DFT results

Task: estimate the DFT (LDA) result for monoclinic PtGe3Se4Te4 (Cm) (remark: doubtful: it includes the strain energy of another functional's geometry).
Answer: E_mix (ref. PtSeTe and GeSeTe, both P21/m) 3.268 meV per atom

Q: What does rVV10 give for monoclinic Pt3GeSe4Te4 (Cm) (remark: doubtful: the cell and its end members may not have kept one structure)?
A: The E_mix (ref. PtSeTe and GeSeTe, both P21/m) is 0.999 meV per atom.